YAg2GaS4 (P1); r2SCAN; average Ag Bader charge 0.41 e; average Y Bader charge 2.02 e; average Ga Bader charge 1.30 e; average S Bader charge -1.04 e
KNbS4 (C2/c); r2SCAN+rVV10; average K Bader charge 0.84 e; average Nb Bader charge 2.01 e; average S Bader charge -0.71 e
I6 Sc1 Y1 (C2); r2SCAN+rVV10; average Y Bader charge 1.97 e; average Sc Bader charge 1.81 e; average I Bader charge -0.63 e
Al1 Ba2 Sn1 Te5 (Cmc2₁); r2SCAN+rVV10; average Ba Bader charge 1.40 e; average Al Bader charge 1.93 e; average Sn Bader charge 0.79 e; average Te Bader charge -1.10 e
Cr2 O24 P6 Ti3 V1 (P1); r2SCAN+U; average Cr Bader charge 1.59 e; average Ti Bader charge 2.38 e; average V Bader charge 2.08 e; average P Bader charge 3.91 e; average O Bader charge -1.49 e
Ag1 Br6 K3 Rb2 (C2/m); r2SCAN+rVV10; average Rb Bader charge 0.83 e; average K Bader charge 0.84 e; average Ag Bader charge 0.55 e; average Br Bader charge -0.78 e
LiZrPt (Cmcm); r2SCAN; average Li Bader charge 0.84 e; average Zr Bader charge 1.61 e; average Pt Bader charge -2.44 e
Sn4 Ti7 (R3̄m); r2SCAN; average Ti Bader charge 0.88 e; average Sn Bader charge -1.54 e
TiFeSn (Pnma); r2SCAN; average Ti Bader charge 1.11 e; average Fe Bader charge -0.35 e; average Sn Bader charge -0.76 e
Zr3Co2RhGa3 (P-62m); r2SCAN; average Zr Bader charge 1.51 e; average Co Bader charge -1.22 e; average Rh Bader charge -1.20 e; average Ga Bader charge -0.30 e
Ni2 Ru1 Sc6 (Immm); r2SCAN; average Sc Bader charge 1.22 e; average Ni Bader charge -1.84 e; average Ru Bader charge -3.06 e
Rb3SnBr6 (R-3); r2SCAN+rVV10; average Rb Bader charge 0.85 e; average Sn Bader charge 1.48 e; average Br Bader charge -0.67 e